DFT results

r²SCAN gives Ge replacing Au in blue gold (AuIn₂) (substituted fraction x = 1/8) an electronic DOS in a window of about ±0.4 eV centered on the Fermi energy of 0.327 states/eV per atom.
r2SCAN+SOC predicts that a neutral Mg monovacancy in Mg₂ZrPt₉ intermetallic (space group P4/mmm) (cell size N_atoms = 24) has an electronic DOS in a window of about ±0.4 eV centered on the Fermi energy of 0.758 states/eV per atom.
GGA-PBEsol gives Hf5Si3 (space group P63/mcm) an electronic DOS in a window of about ±0.4 eV centered on the Fermi energy of 0.477 states/eV per atom.
DFT-LDA gives the (112̄0) Sc₂SeS surface (space group P6₃/mmc) (9.2-Å-thick slab) an electronic DOS in a window of about ±0.4 eV centered on the Fermi energy of 0.651 states/eV per atom.
r²SCAN gives Au substituting for Fe in Mn3FeSi4 (space group R3) (1 in 4) an electronic DOS in a window of about ±0.4 eV centered on the Fermi energy of 0.449 states/eV per atom, a spin polarization near the Fermi level of -40.33 %, a net spin magnetization integrated over the cell of 27.05 μ_B and a maximum site-projected spin moment of 2.341 μ_B.
BEEF-vdW predicts that Ga replacing Zn in lanthanum gold zinc arsenide LaAuZnAs₂ (space group P3m1) (substituted fraction x = 1/9) has an electronic DOS in a window of about ±0.4 eV centered on the Fermi energy of 0.172 states/eV per atom.
rev-vdW-DF2 gives In replacing Sn (site 3 of 4) in La₃Ru₂Sn₇ intermetallic (space group P2/m) (substituted fraction x = 1/14) an electronic DOS in a window of about ±0.4 eV centered on the Fermi energy of 0.623 states/eV per atom.
r2SCAN+SOC predicts that Ge replacing In in Ca₂Au₃InAl₄ intermetallic (space group P4̄m2) (substituted fraction x = 1/4) has an electronic DOS in a window of about ±0.4 eV centered on the Fermi energy of 0.373 states/eV per atom.
r2SCAN+SOC gives Al replacing Ge (next to 4 Au and 4 Hf) in hafnium zirconium gold germanide HfZrAu₂Ge₄ (space group P4mm) (substituted fraction x = 1/16) an electronic DOS in a window of about ±0.4 eV centered on the Fermi energy of 0.399 states/eV per atom.
BEEF-vdW predicts that Sc replacing Ca in CaMg₂La intermetallic (space group Fm3̄m) (substituted fraction x = 1/8) has an electronic DOS in a window of about ±0.4 eV centered on the Fermi energy of 0.982 states/eV per atom.
HSE predicts that Li replacing Au (10-fold site) in Au₂CuSn intermetallic (space group R3m) (substituted fraction x = 1/16) has an electronic DOS in a window of about ±0.4 eV centered on the Fermi energy of 0.247 states/eV per atom.
GGA-PBEsol gives N replacing O (4-fold site) in sodium barium tantalum oxide NaBa₂Ta₃O₉ (space group P3̄m1) (substituted fraction x = 1/18) an electronic DOS in a window of about ±0.4 eV centered on the Fermi energy of 0.172 states/eV per atom.
GGA-PBEsol predicts that Zn replacing Al (next to 4 Co and 4 Ti) in TiTaCo₂Al₄ intermetallic (space group P4mm) (25% Zn-doped) has an electronic DOS in a window of about ±0.4 eV centered on the Fermi energy of 0.723 states/eV per atom.
GGA-PBEsol gives Li substituting for Ag (site 1 of 2) in Ag4Al5 (space group P-1) (1 in 16) an electronic DOS in a window of about ±0.4 eV centered on the Fermi energy of 0.328 states/eV per atom.
GGA-PBEsol gives RuIr3 (space group P4/mmm) an electronic DOS in a window of about ±0.4 eV centered on the Fermi energy of 0.901 states/eV per atom.
BEEF-vdW gives Au at a substitutional site in hexagonal close-packed Ti (substituted fraction x = 1/36) an electronic DOS in a window of about ±0.4 eV centered on the Fermi energy of 1.344 states/eV per atom.
SOGGA gives MgAgZn₂ intermetallic (space group I4/mmm) an electronic DOS in a window of about ±0.4 eV centered on the Fermi energy of 0.267 states/eV per atom.
GAM predicts that a neutral Y vacancy in YMnRuC2 (space group I-4m2) (25-atom cell) has an electronic DOS in a window of about ±0.4 eV centered on the Fermi energy of 0.547 states/eV per atom, a spin polarization near the Fermi level of -33.99 %, a net spin magnetization integrated over the cell of 6.861 μ_B and a maximum site-projected spin moment of 1.854 μ_B.
AM05 gives Pt3Ni4Al7 (space group P4/mmm) an electronic DOS in a window of about ±0.4 eV centered on the Fermi energy of 0.415 states/eV per atom.
GGA-PBEsol predicts that a neutral Mg monovacancy in Mg₃Ag₃Sn intermetallic (space group P6₃/m) (cell size N_atoms = 28) has an electronic DOS in a window of about ±0.4 eV centered on the Fermi energy of 0.298 states/eV per atom.
r2SCAN+SOC gives a neutral Ta monovacancy in Ta₄Nb intermetallic (space group I4/m) (cell size N_atoms = 25) an electronic DOS in a window of about ±0.4 eV centered on the Fermi energy of 1.278 states/eV per atom.
r2SCAN+SOC gives the zirconium iridium antimonide Zr₆IrSb₂ (space group P31m) an electronic DOS in a window of about ±0.4 eV centered on the Fermi energy of 0.736 states/eV per atom.
GGA-PBEsol gives a neutral Ag-on-Cu antisite (site 1 of 6) in Ag5Cu6Al (space group Cm) (36-atom cell) (remark: doubtful) an electronic DOS in a window of about ±0.4 eV centered on the Fermi energy of 0.278 states/eV per atom.
rVV10 gives a neutral Se vacancy (site 6 of 7) in W2Re2SSe7 (space group P1) (24-atom cell) an electronic DOS in a window of about ±0.4 eV centered on the Fermi energy of 0.381 states/eV per atom.
BEEF-vdW predicts that a neutral Sb antisite on the Ni site (12-fold site) in manganese nickel antimonide MnNi₅Sb (space group P4/mmm) (cell size N_atoms = 28) has an electronic DOS in a window of about ±0.4 eV centered on the Fermi energy of 0.710 states/eV per atom, a spin polarization near the Fermi level of 1.46 %, a net spin magnetization integrated over the cell of 18.34 μ_B and a maximum site-projected spin moment of 3.309 μ_B.
vdW-DF2 predicts that Ta₂ZnBr₅Cl (space group Cm) (remark: doubtful: the average over energy may be far from the value at the Fermi level itself, and can even change the other way) has an electronic DOS in a window of about ±0.4 eV centered on the Fermi energy of 0.452 states/eV per atom.
GGA-PBEsol predicts that Zr replacing vanadium in scandium vanadium rhodium boride Sc₂VRh₅B₂ (space group P4/mbm) (substituted fraction x = 1/4) has an electronic DOS in a window of about ±0.4 eV centered on the Fermi energy of 0.529 states/eV per atom, a spin polarization near the Fermi level of 19.36 %, a net spin magnetization integrated over the cell of 1.742 μ_B and a maximum site-projected spin moment of 0.756 μ_B.
GGA-PBEsol predicts that a neutral interstitial O atom in Ca₃Mg₃In₈ intermetallic (space group C2/m) (cell size N_atoms = 28) has an electronic DOS in a window of about ±0.4 eV centered on the Fermi energy of 0.331 states/eV per atom.
HISS gives a neutral Np monovacancy in NpAl₂ intermetallic (space group Fd3̄m) (cell size N_atoms = 24) (remark: doubtful: the cells may be in different spin or electronic states, so their differences needn't come from the stated change) an electronic DOS in a window of about ±0.4 eV centered on the Fermi energy of 0.421 states/eV per atom, a spin polarization near the Fermi level of 14.62 %, a net spin magnetization integrated over the cell of 29.1 μ_B and a maximum site-projected spin moment of 3.910 μ_B.
r2SCAN+SOC gives BaMgGa3 (space group I-4m2) an electronic DOS in a window of about ±0.4 eV centered on the Fermi energy of 0.323 states/eV per atom.
r²SCAN gives Cd substituting for Pd (site 4 of 4) in Pd9ZnBi2 (space group P4/mmm) (5.56% Cd) an electronic DOS in a window of about ±0.4 eV centered on the Fermi energy of 0.372 states/eV per atom.
BEEF-vdW predicts that a neutral Al-on-Ga antisite (5-fold site) in Ba2AuGa3Al4 (space group P-4m2) (30-atom cell) has an electronic DOS in a window of about ±0.4 eV centered on the Fermi energy of 0.373 states/eV per atom.